{"compound": "underdense amorphous InGaZnO₄ of density 5.53 g/cm³", "system": "Zn atom (bonded to 4 O at 1.89 to 2.01 Å), quenched sample no. 4, free of defects", "method": "r2SCAN with semicore states", "remark": "such values missed their lab check; a learned potential made the glass", "⁶⁷Zn quadrupolar coupling constant C_Q [MHz]": -18.8}